First-principles data

r2SCAN meta-GGA predicts that intermetallic Sc₃Zn₂ (P4/mmm, #123) has a formation energy of -0.31 eV/atom.
r2SCAN meta-GGA predicts that the protactinium uranium sulfide PaUS₄ (I4₁/amd, #141) has a formation energy of -1.90 eV/atom.
r2SCAN meta-GGA gives Pb₂Ge(SeO₃)₄ (P2₁/c, #14) a formation energy of -1.13 eV/atom.
r2SCAN meta-GGA predicts that PdGeTe (Pca2₁, #29) has a formation energy of -0.31 eV/atom.
r2SCAN meta-GGA predicts that intermetallic Sc₃Pd₂Al₃ (P6̄2m, #189) has a formation energy of -0.70 eV/atom.
r2SCAN meta-GGA gives NiAu5Ga4 (C2/m) a formation energy of -0.19 eV/atom.
r2SCAN+rVV10 predicts that Bi₃Te₄O₁₀Cl₅ (C2/m, #12) has a formation energy of -1.25 eV/atom.
r2SCAN+rVV10 predicts that NaOs₂O₂Cl₆ (Immm, #71) has a formation energy of -1.10 eV/atom.
r2SCAN+rVV10 predicts that Rb₄AgI₂Br (P2/m, #10) has a formation energy of -1.27 eV/atom.
r2SCAN+rVV10 predicts that C₁₄H₆BiClN₂O₄ (P1̄, #2) has a formation energy of -0.33 eV/atom.
r2SCAN meta-GGA gives the potassium magnesium oxide K₂Mg₃O₄ (C2/c, #15) a formation energy of -2.34 eV/atom.
r2SCAN+rVV10 gives C₁₈H₁₄Cl₄CuN₄O₁₀ (P1̄, #2) a formation energy of -0.44 eV/atom.
r2SCAN meta-GGA predicts that intermetallic La₂ScMg (Imm2, #44) has a formation energy of 0.00 eV/atom.
r2SCAN meta-GGA predicts that the strontium nickel copper phosphide Sr₂Ni₃CuP₄ (P4̄m2, #115) has a formation energy of -0.78 eV/atom.
r2SCAN meta-GGA gives intermetallic TiNi₆Zn₅ (P2/m, #10) a formation energy of -0.30 eV/atom.
r2SCAN meta-GGA gives the zirconium ruthenium nitride Zr₄RuN₂ (Cmcm, #63) a formation energy of -1.30 eV/atom.
r2SCAN meta-GGA predicts that ZnTe₂O₅ (Pbcn, #60) has a formation energy of -1.21 eV/atom.
r2SCAN+rVV10 predicts that BaLaCuTeSe₂ (Pnma, #62) has a formation energy of -1.74 eV/atom.
r2SCAN meta-GGA gives PrNdCu₂O₂S₂ (P4mm, #99) a formation energy of -2.17 eV/atom.
r2SCAN meta-GGA predicts that HfTiSnC (P-3m1) has a formation energy of -0.80 eV/atom.
r2SCAN meta-GGA predicts that Hf2ZrAl2 (P4/mbm) has a formation energy of -0.38 eV/atom.
r2SCAN meta-GGA gives intermetallic Ru₂FeAl (P4/mmm, #123) a formation energy of -0.38 eV/atom.
r2SCAN+rVV10 gives the cesium strontium magnesium antimonide Cs₂SrMgSb₂ (Ibam, #72) a formation energy of -0.86 eV/atom.
r2SCAN meta-GGA predicts that FrSbO(OH)₄ (P1̄, #2) has a formation energy of -1.39 eV/atom.